DFT results

We ran PET-OMAD-S (machine-learned potential) on tetragonal GaCu2BS4 (I-4) and found that its lowest optical phonon at the zone centre (negative if imaginary) is 84.78 cm⁻¹. We ran SCAN on orthorhombic Nb4AsP3 (Pmm2) (-1% biaxial strain in the (001) plane) and found that its density of states within about 0.2 eV of the Fermi level is 0.135 states/eV per atom. We ran DFT (PBE) on monoclinic SnSiGe2O8 (C2/m) (C2/m order with 33% unlike pairs) and found that its volume is 10.0 Å³ per atom. We ran DFT (LDA) on RbNaPb2I6 (P4/mmm) and found that its hole mass (harmonic mean over directions) is 0.092 m_e. When rhombohedral NaSbTe2 (R-3m) (+1.2% uniaxial strain along [0001]) is calculated with DFT (PBEsol), the lowest optical phonon at the zone centre (negative if imaginary) is 83.81 cm⁻¹. We ran DFT (r2SCAN) on K6ZnS4 (P63mc) and found that its formation energy is -1.28 eV per atom. We ran PBE0 on trigonal Hf2SSe3 (P-3m1) (P-3m1 order with 25% unlike pairs) (remark: doubtful: it includes the strain energy of another functional's geometry) and found that its energy relative to the P3m1 order is -0.006 meV/atom. When tetragonal Al4CoRh (P4/mmm) is calculated with MACE-MPA-0 (machine-learned potential), the lowest optical phonon at the zone centre (negative if imaginary) is 121.4 cm⁻¹.